Computed values

crystal & space group & case & theory & result \\
\hline
Tl2PbHfS4 & No. 15 & - & hybrid DFT (HSE06) & calculated minimum direct band gap 2.34 eV \\
TlCuO2 & Cmcm & - & vdW-DF-cx & total magnetic moment per atom 0.00 μB/atom \\
LaAuSb & No. 194 & - & DFT (r2SCAN) & mass per unit volume 9.34 g/cc; energy relative to competing phases 2 meV/atom; cohesive energy (E_coh) 4.42 eV per atom; density of states at the Fermi level 0.04 per eV per atom \\
Li3CuAl5 & P-3m1 & - & DFT (r2SCAN) & photon-energy span of the hyperbolic band 0.00 eV; CIE 1976 a,b chroma 1; CIELAB lightness 88; CIELAB red–green component -1; b* component in CIE L*a*b* color space 0.00; minimum plasma energy over polarizations 4.05 eV \\
cobalt phosphosulfide & No. 31 & temperature: 300 & Boltzmann equation in r2SCAN & lattice thermal conductivity (κxx + κyy + κzz)/3 at 300 K in r2SCAN 64.9 W/m-K \\
CuAuS & Cmcm & - & hybrid DFT (HSE06) & optical permittivity ε_opt 7.89; frequency of the lowest-lying optic mode at the zone centre 42 cm⁻¹; highest optical phonon frequency for q → 0 including the nonanalytic term 370 cm⁻¹ \\
Mn2ThSe4 & No. 97 & - & DFT (r2SCAN) & largest atom-resolved magnetic moment 4.11 μB; magnetization 0.00 T; FM stabilisation energy against the most favourable competing order -175 meV per magnetic atom \\
SnI2Cl6 & No. 2 & - & optB86b-vdW & V/N 30.7 A^3/atom \\
NaCl-type strontium sulphide & - & - & DFT (r2SCAN) & total magnetic moment per atom 0.00 μB/atom \\
TlY2GaS4 & No. 166 & - & DFT (r2SCAN) & V/N 25.1 A^3/atom \\
HfZr2B4Cl2 & No. 164 & wavelength: 633, thickness: 10 & DFT (r2SCAN) & CIE 1976 a,b chroma 3; solar absorption efficiency of a flat surface 53 %; light transmittance τv for a 10-nm-thick layer 35 %; photon-energy span of the hyperbolic band 0.43 eV \\
BaB2C5 & No. 5 & - & DFT-PBEsol & fully quasi-harmonic average linear thermal expansivity at 300 K using the PBEsol functional 1.8 10⁻⁶/K; PBEsol thermal expansion mode cancellation ratio −α_neg/α_pos at 300 K 43 %; isochoric thermal pressure coefficient γV (PBEsol, 300 to 1000 K) 0.97 MPa/K \\